* Sn₂W (Fddd): r²SCAN+rVV10 density of states within about 0.4 eV of the Fermi level 0.401 states/eV per atom
* C₄N₅S₃ (P1̄), -2% uniaxial deformation along [010]: DFT (LDA) density of states within about 0.4 eV of the Fermi level 0.189 states/eV per atom